Computed values

## (110) face of bare molybdenum, ordered monolayer of the phosphonic acid C4H11O3P (R-PO(OH)2 → RPO3H* + ½ H2, R = butyl), 4.77 molecules per nm², 1 per cell
r2SCAN+rVV10 on rev-vdW-DF2 geometries results
remark: this kind of calculation missed its lab check; such changes were mostly too negative
work function change upon coating: -2.84 eV